Computed values

The reaction BH2* → BH* + H* (decomposition of an adsorbed fragment; the group's H moves to a surface Si atom that is three or more bonds from its site, and its B atom bonds to a surface Si atom that is two bonds from its site) at neighbouring atoms of two dimers in one row (Si-BH2 and Si-H) on otherwise clean Si(001)-2×1 (2.36 nm² cell) was studied in r2SCAN+rVV10 (remark: a state with two lone dangling bonds may have a lower, spin-polarized form; the reference surface isn't in its lowest form; the surface rearranged as it relaxed), where its zero-point energy correction to the reaction energy equals 0.01 eV.